Simulation summary

Compound & Symmetry & Case & Theory & Remark & Result & measured \\
\hline
(001)-oriented Tc₂GaAlGe₂ surface & P4mm & - & r²SCAN & may be polar & specific surface energy 1.5 J/m² & - \\
LaBi₂ & P2₁/c & - & r2SCAN+rVV10 & - & ρ_calc 9.37 g/cm3; formation energy ΔE_cp relative to the most competing phases 17 meV atom⁻¹; energy of cohesion 3.98 eV per atom; DOS(E_F) 0.10 per eV per atom & - \\
La₃InO₆ & Cmc2₁ & - & HSE06 & - & magnetic moment 0.0 μ_B/atom & - \\
KBaTiTaO₆ & R3m & - & TASK & - & calculated E_g,dir^TASK − E_g,fund^TASK 0.00 eV & - \\
CaB2O4 & Pbcn & - & G0W0 from r2SCAN & - & calculated E_g^dir (G0W0+SOC) 8.66 eV; lowest direct bandgap relative to the fundamental bandgap (one-shot GW with spin-orbit interaction) 0.18 eV & - \\
KTiAs & P4/nmm & (001) surface & r²SCAN & - & specific surface energy 0.1 J/m² & - \\
(0001)-oriented C40 NbSi₂ surface & P6₂22 & - & PBEsol & - & E_vac − E_F 4.1 eV & NbSi2 (P6222): work function 4.2 eV \\
Li₂BC₉ & Amm2 & - & r²SCAN & - & electrical resistivity at 300 K 7 μΩ cm & - \\
Ag₃Cu₈AuO₆ & C2/m & temperature: 600, bands: hse06, doping: 19 & Boltzmann transport at a constant relaxation time (r2SCAN's bands fitted to HSE06's, with spin-orbit coupling) & - & S (p = 10¹⁹ cm⁻³, T = 600 K, constant τ) 421 μV/K; hole inertial (conductivity) effective mass at 600 K for p = 10¹⁹ cm⁻³ 1.45 m_e; Fermi surface complexity factor at a hole concentration of 10¹⁹ cm⁻³ and 600 K 0.9; (S²σ)_max for hole doping (CRTA, τ = 10 fs, T = 600 K) 19.5 μW/(cm K²); p-type PF_max (best axis, 600 K, τ = 10 fs) 34.6 μW/(cm K²); thermoelectric power factor (PF) anisotropy ratio, best/worst axis, with hole doping optimised for the best axis (T = 600 K) 2.7 & - \\
Tl₃InSe₃ & P-1 & - & r2SCAN+rVV10 & - & incompressibility 25 GPa & - \\
CsNbB₂O₆ & Pmn2₁ & - & r²SCAN & - & magnetic moment 0.0 μ_B/atom & - \\
Sb₂TeSe₂ & R3m & - & r²SCAN & - & enthalpy of formation -0.2 eV per atom & - \\
Mg2Si5O12 & C222 & - & HSE06 & - & calculated VBM–CBM gap 6.6 eV & - \\
YNi4Zn8 & I4/mmm & - & r²SCAN & - & calculated VBM–CBM gap 0.0 eV & - \\
BaNd₂PdO₅ & P4/mbm & - & r²SCAN & - & enthalpy of formation -2.9 eV per atom & - \\
Ti5C4O & I4/m & spin-orbit: if heavy & r2SCAN with the coupling to phonons & - & linear specific heat coefficient γ_el (r2SCAN, incl. any SOC correction) 8.67 mJ/(mol K²) & - \\